Q: What does HSE06 give for HfAg2LiNaS4 (P-42m) (under biaxial strain of -1% in the (001) plane)?
A: The calculated E_gap is 2.78 eV.

Task: estimate the GFN1-xTB (tight binding) result for In4GaP4Bi (Imm2).
Answer: lowest Γ-point phonon frequency excluding acoustic modes (imaginary reported as negative) 16.51 cm^-1